We ran r2SCAN+rVV10 on the reaction Si-H* + Al(OMe)3 → Si-Al(OMe)2* + MeOH (ligand exchange on a hydrogen-ended surface) on Si(100)-(2×1):H (one H per dimer atom) (1.18 nm² cell) (remark: its k-points omit Γ, so the gap may be too wide) and found that its lowest unoccupied level of the slab (after the step, with any gaseous product gone, relative to vacuum) is -3.42 eV.

We ran HSE06-D3(BJ)//r2SCAN+rVV10 on the reaction O-H* + Ti(OEt)4 → O-Ti(OEt)3* + EtOH (first ligand exchange) on (101) surface of α-cristobalite SiO2 with 4.9 Q³ silanols per nm² (1.63 nm² cell) and found that its lowest unoccupied level of the slab (after the step, with any gaseous product gone, relative to vacuum) is -2.11 eV.